Calculated properties

clean (101) face of TiO$_2$ in the anatase structure, O atom (bonded to H and C; donating an H bond to O) of intact adsorbed HCOOH, adsorption density 0.86 nm⁻²; PBEsol ΔSCF on r²SCAN+rVV10 geometries; O 1s binding energy (referenced to the vacuum level of the adsorbate-free surface, calibrated to one measured line) 539.12 eV; O 1s CLS relative to the substrate component 3.45 eV
(001) facet of monoclinic-phase HfO$_2$, fluorinated to 7.6 bridging F per nm², O atom (bonded to Mo) of intact adsorbed MoO2Cl2, adsorption density 0.95 nm⁻²; PBEsol ΔSCF on r²SCAN+rVV10 geometries (remark: its lab check passed, but had no case like this; one of several forms of this termination; the surface is metastable, as it has a lower form; partly dissociated, with a bond stretched by over 18%); O 1s binding energy (referenced to the vacuum level of the adsorbate-free surface, calibrated to one measured line) 537.36 eV; O 1s CLS relative to the substrate component 0.85 eV
α-cristobalite SiO$_2$(101) slab with single (Q3) silanols at a coverage of 4.9 nm⁻², surface O atom (bonded to Si, and to Ta of the adsorbate; 0.3 Å below the adsorbate-free surface's top heavy atom) beside the adsorbed product of the step Ta-O-H* + Hf(NMe2)4 → Ta-O-Hf(NMe2)3* + HNMe2 (earlier: TaCl5 binds at O-H and loses Cl as HCl, then H2O replaces the grafted group's Cl with OH, releasing HCl (four times)), adsorption density 0.61 nm⁻²; PBEsol ΔSCF on r²SCAN+rVV10 geometries (remark: its lab check passed, but had no case like this; the product may have lower forms); O 1s binding energy (referenced to the vacuum level of the adsorbate-free surface, calibrated to one measured line) 536.68 eV; O 1s CLS relative to the substrate component -1.26 eV
amorphous Al$_2$O$_3$ surface at a coverage of 7.2 OH per nm², O atom (in CHO2; bonded to C, and to Al of the surface) of reacted HCOOH (split into CHO2 (on Al) and H (on O)), adsorption density 0.90 nm⁻²; r²SCAN ΔSCF on r²SCAN+rVV10 geometries (remark: one small patch, and a learned potential made the glass; the surface is metastable, as it has a lower form; other products may be lower); O 1s binding energy (referenced to the vacuum level of the adsorbate-free surface, calibrated to one measured line) 537.77 eV; O 1s CLS relative to the substrate component 1.74 eV; initial-state component of the O 1s binding energy shift with respect to the substrate line 1.01 eV; O 1s XPS shift due to final-state effects, measured from the substrate's own peak 0.73 eV
H-terminated Si(111) (one H per top-layer Si atom), O atom (in H2O4Ru; bonded to H and Ru, and to Si of the surface; one of 2 alike) of reacted RuO4 (split into Ru (on Si), 2 × OH (with H from the slab, on Si) and 2 × O (on Si)), adsorption density 0.87 nm⁻²; r²SCAN ΔSCF on r²SCAN+rVV10 geometries (remark: its lab check passed, but had no case like this; other products may be lower); O 1s binding energy (referenced to the vacuum level of the adsorbate-free surface, calibrated to one measured line) 537.52 eV
TiN(001)/m-HfO$_2$(010)/TiN(001) stack, O atom (bonded to 3 Hf at 2.06 to 2.18 Å; 4.4 Å into the monoclinic HfO2(010) from the electrode's outer plane) in a stack; r²SCAN ΔSCF (remark: atoms' shifts narrowly missed their lab check; one small model of the interface; the stack has a lower, rebuilt form; the oxide's binding energies are probably too high); O 1s core-level binding energy referenced to E$_F$ and calibrated against one experimental peak 531.67 eV
bare RuAl(110), O atom (bonded to C, and to Ru of the surface; one of 2 alike) of intact adsorbed Co(CO)3(NO), coverage 1.00 per nm²; r²SCAN ΔSCF on r²SCAN+rVV10 geometries (remark: its lab check passed, but had no case like this; at best metastable, as a reacted form is lower); O 1s core-level binding energy relative to E$_F$ (calibrated against one experimental peak) 530.85 eV
W(110)/amorphous SiO$_2$/W(110) with an excess of 1.8 O atoms nm⁻², O atom (bonded to 2 Si at 1.62 to 1.64 Å with an angle of 130°; 4.7 Å into the amorphous SiO2 from the electrode's outer plane) in a stack; r²SCAN ΔSCF (remark: atoms' shifts narrowly missed their lab check; one small model of the interface; the stack has a lower, rebuilt form; the oxide's binding energies are probably too high); O 1s core-level binding energy referenced to E$_F$ and calibrated against one experimental peak 532.71 eV